DFT results

Ge-O bond-breaking step in wet etching of GeO2 (modeled by the Ge(OH)3-OGe(OH)3 cluster) by liquid water, +6 explicit H2O, pure H2O, associative by r2SCAN-D4/SMD//B3LYP-D4 (remark: this method missed its lab check) -> ΔG‡(25 °C, largest rise from reactants or any earlier minimum) 30.1 kJ mol⁻¹, log10(k_Eyring/s⁻¹) per bond at 25 °C in pure water 7.5
Cd(OH)(H2O)2–SeH + H3O⁺(aq) (Cd–Se acid hydrolysis, CdSe cluster model), 3 additional explicit water molecules, 1 M etchant, hydrolysis by LC-ωPBE-D3(BJ)/SMD//B3LYP-D4 (remark: this method missed its lab check; a structure keeps a stray imaginary mode; the metal has fewer neighbors than in many solids, so may react far more easily than its film; the metal may hold too few waters; ωB97M-V's barriers on metals are below measured ones) -> ΔG‡(25 °C, largest rise from reactants or any earlier minimum) 48.9 kJ mol⁻¹, log10 of the Eyring rate constant per bond (s⁻¹) at 25 °C and 1 M etchant 4.2